With HSE06-D3(BJ)//r2SCAN+rVV10, we obtain for the reaction O-SiH(OH)2* + H2O → O-Si(OH)3* + H2 (co-reactant's ligand exchange; following O-H* + SiH(NMe2)3 → O-SiH(NMe2)2* + HNMe2 and then O-SiH(NMe2)2* + H2O → O-SiH(NMe2)(OH)* + HNMe2 and then O-SiH(NMe2)(OH)* + H2O → O-SiH(OH)2* + HNMe2; the grafted Si is bonded to one O of the surface) on SiO₂(101) (α-cristobalite, 4.9 single silanols/nm²) (cell area 1.63 nm²) a calculated thin-slab band gap with surface states for the starting surface of 7.79 eV, an E_HOMO (slab, vs. vacuum, before reaction) of -9.10 eV, a lowest unoccupied energy level of the starting slab with respect to vacuum of -1.31 eV, a calculated thin-slab Eg at the TS including surface states of 6.38 eV, a calculated thin-slab Eg including surface states after reaction and desorption of any gaseous byproduct of 7.54 eV and a position of the slab's highest filled level on the vacuum scale following the reaction and release of any volatile product of -8.84 eV.